Crystal & Symmetry & Method & Remark & Energy of mixing from LiFeSSe and LiFeSTe in the P3m1 structure [meV/atom] \\
\hline
Li$_{4}$Fe$_{4}$S$_{4}$TeSe$_{3}$ & P3m1 & r2SCAN & doubtful: it includes the strain energy of another functional's geometry & -2.755 \\